## stack of HfO2 (monoclinic, (010) orientation) between TiN(001) electrodes with its oxygen content raised by 3.7 atoms/nm², Ti atom (bonded to 6 N at 1.84 to 2.40 Å; bonded to the added N; 0.3 Å outside the electrode's outer plane) at N on O's site (2.1 Å into the monoclinic HfO2(010) from the electrode's outer plane) in a stack
r²SCAN ΔSCF results
remark: atoms' shifts narrowly missed their lab check; one small model of the interface
Ti 2p chemical shift relative to the same atom in the absence of the defect: 0.09 eV

## 4H-SiC (P63mc), Ga on Si's site next to Ti on Si's site, 4H polytype, charge -1, on the Si site with 4 C at 1.89 to 1.90 Å and the Si site with 4 C at 1.88 to 1.89 Å, atom: Ti with 4 C at 1.97 to 2.02 Å, part of the defect
r²SCAN ΔSCF results
remark: such values missed their lab check, which had only other elements
Ti 2p core-level binding energy shift relative to substitutional Ti on the Si site in charge state 0: -0.56 eV
initial-state component of the Ti 2p XPS chemical shift, referenced to titanium substituting for silicon in the 0 charge state: -0.55 eV
final-state component of the Ti 2p CLS (vs. Ti_Si with q = 0): -0.01 eV

## metal-insulator-metal stack (monoclinic HfO2(001), Ti3AlC(001) electrodes), Ti atom (bonded to 1 O at 2.15 Å, 1 C at 2.15 Å, 1 B at 2.23 Å and 2 Al at 2.78 to 2.88 Å; bonded to the added B; in the electrode's outer plane) at interstitial B (0.6 Å outside the electrode's outer plane) in a stack
LAK ΔSCF on r²SCAN geometries results
remark: atoms' shifts narrowly missed their lab check; one small model of the interface; the stack's own moments are left out
Ti 2p chemical shift relative to the same atom in the absence of the defect: -0.01 eV

## amorphous Ta2O5 between TiN(001) electrodes with 5.2 more O per nm², Ti atom (bonded to 6 N at 1.77 to 2.42 Å; bonded to the added N; 0.3 Å outside the electrode's outer plane) at N on O's site (2.0 Å into the amorphous Ta2O5 from the electrode's outer plane) in a stack
PBEsol ΔSCF on r²SCAN geometries results
remark: atoms' shifts narrowly missed their lab check; one small model of the interface
Ti 2p chemical shift relative to the same atom in the absence of the defect: -0.55 eV
initial-state part of the defect-induced Ti 2p BE shift (same atom, with vs. without the defect): -0.95 eV
final-state contribution to the Ti 2p core-level shift relative to the same atom without the defect: 0.40 eV